Simulation summary

AlCo₂FeC (P4/mmm), (100) biaxial strain, ε = -2% by HSE → net magnetization 1.00 μB per atom
NiCoIr₁₀ (I4/mmm) by HSE → net magnetization 0.36 μB per atom
VZr₂S₂Se₄ (P3m1) by r2SCAN+D3(BJ)+SOC → net magnetization 0.12 μB per atom
V₂TaN₃ (P4/mmm), lattice fixed to that of TaNb₂N₃ by WC → net magnetization 0.09 μB per atom
CoAgGaSe2S (P1) by PBEsol+SOC (remark: not the ground state) → net magnetization 0.48 μB per atom
Fe₂YGeSi (I4mm), (001) biaxial strain, ε = +1.5% by r2SCAN+SOC (remark: doubtful: the cells may be in different spin or electronic states, so their differences needn't come from the stated change) → net magnetization 0.66 μB per atom
VSe2 (R3m), at 4 GPa by MGGAC → net magnetization 0.33 μB per atom
Mo₃Co (C2/m) by GGA-PBEsol → net magnetization 0.31 μB per atom